Simulation summary

formula	symmetry	system	theory	result
trigonal NaInSn3Se2S6	P-3m1, No. 164	-	hybrid DFT (HSE06)	computed min. direct gap 2.03 eV
tetragonal CaAl2Te4	I422, No. 97	neutral missing tellurium atom, tellurium chemical potential at its upper limit	DFT (r2SCAN)	formation energy 2.60 eV